Calculated properties

Crystal  Space group  System  Functional  Remark  Result
Lu₂Au₂In  P4/mbm  -  LAK  not checked against measurements; the lattice has imaginary phonons at 295 K in one or more functionals  areal ballistic conductance for transport normal to the (001) plane 0.644 ×10¹⁵ S/m²; areal ballistic conductance for transport normal to the (100) plane 0.301 ×10¹⁵ S/m²; areal ballistic conductance for transport normal to the (110) plane 0.291 ×10¹⁵ S/m²; areal ballistic conductance for transport normal to the (101) plane 0.616 ×10¹⁵ S/m²; areal ballistic conductance for transport normal to the (111) plane 0.594 ×10¹⁵ S/m²; ⟨G/A⟩ in the ballistic limit, averaged over all plane normals 0.462 ×10¹⁵ S/m²
ScPtGa  Pnma  -  RPBE  not checked against measurements  areal ballistic conductance for transport normal to the (111) plane 0.561 ×10¹⁵ S/m²; ⟨G/A⟩ in the ballistic limit, averaged over all plane normals 0.537 ×10¹⁵ S/m²
Nb₃B₄  Immm  -  r2SCAN  not checked against measurements  areal ballistic conductance for transport normal to the (111) plane 0.729 ×10¹⁵ S/m²; ⟨G/A⟩ in the ballistic limit, averaged over all plane normals 0.714 ×10¹⁵ S/m²
Li2Sn5  P4/mbm  r2SCAN structure  r2SCAN with spin–orbit coupling  -  areal ballistic conductance for transport normal to the (001) plane 0.625 ×10¹⁵ S/m²; areal ballistic conductance for transport normal to the (100) plane 0.633 ×10¹⁵ S/m²; areal ballistic conductance for transport normal to the (110) plane 0.579 ×10¹⁵ S/m²; areal ballistic conductance for transport normal to the (101) plane 0.646 ×10¹⁵ S/m²; areal ballistic conductance for transport normal to the (111) plane 0.665 ×10¹⁵ S/m²
Nb₅B₆  Cmmm  cell chosen so that a < b  RPBE  not checked against measurements  areal ballistic conductance for transport normal to the (001) plane 0.562 ×10¹⁵ S/m²; areal ballistic conductance for transport normal to the (100) plane 0.623 ×10¹⁵ S/m²; areal ballistic conductance for transport normal to the (010) plane 0.579 ×10¹⁵ S/m²; areal ballistic conductance for transport normal to the (110) plane 0.624 ×10¹⁵ S/m²; areal ballistic conductance for transport normal to the (101) plane 0.579 ×10¹⁵ S/m²; areal ballistic conductance for transport normal to the (011) plane 0.563 ×10¹⁵ S/m²